First-principles data

optB88-vdW//rev-vdW-DF2 run on reaction TiI4(g) + 3/2 Si2H6(g) → TiSi2(s) + SiI4(g) + 9/2 H2(g) (remark: this method missed its lab check, putting depositions too far uphill) finished: reaction energy without zero-point or thermal corrections = 0.12 eV, thermodynamic driving force as ΔG of reaction at 200 °C, each gas at 1 bar = -1.30 eV, thermodynamic driving force as ΔG of reaction at 300 °C, each gas at 1 bar = -1.57 eV, thermodynamic driving force as ΔG of reaction at 400 °C, each gas at 1 bar = -1.83 eV